Computed values

[r2SCAN] CuZn2InSe4 in I-42m: formation energy of the most stable exchange antisite pair = 0.21 eV